Computed values

At the DFT-r2SCAN level, TaTiNbMo3 in No. 8 shows a density of states within about 0.4 eV of the Fermi energy of 0.944 states/eV per atom and an E − E(P2/m ordering) of -0.934 meV atom⁻¹.
At the r²SCAN+D3(BJ) level, NbMo3Se6Te2 in P3m1 (+1.6% biaxial strain in the (0001) plane, other dimensions held) (remark: doubtful: the average over energy may be far from the value at the Fermi level itself, and can even change the other way) shows a density of states within about 0.4 eV of the Fermi energy of 0.241 states/eV per atom.
At the DFT-r2SCAN level, Ir2Ni in Cmcm shows a density of states within about 0.4 eV of the Fermi energy of 1.145 states/eV per atom.
According to DFT-PBEsol, Co2Cu5Ni5 in C2/m (-0.75% biaxial strain in the (001) plane) (remark: doubtful: the average over energy may be far from the value at the Fermi level itself, and can even change the other way) has a density of states within about 0.4 eV of the Fermi energy of 1.081 states/eV per atom.